PBE gives the (11-20) surface of WMoN2 (P3m1) (8.8 Å film) a work function φ of 4.2 eV.

r2SCAN predicts that the point defect In_Sc× (site 1 of 2) in Sc₄In₃N₇ (C2/m, monoclinic) (28-atom supercell, referenced to the pure elements) has a ΔEf of 4.5 eV.

PBE+D3(BJ) predicts that an atomically thin sheet of Tl₂O (R3̄m, rhombohedral) (number of layers: 4) has a ⟨dNN⟩ of 2.554 Å, a vertical distance between the top and bottom atoms of 22.05 Å and an average interlayer distance d of 6.332 Å.

r²SCAN+D3(BJ) gives the (0001) surface of YbMg2Sb2 (P-3m1) (7.4 Å film) (remark: 4f levels left out) an electron affinity of 2.2 eV.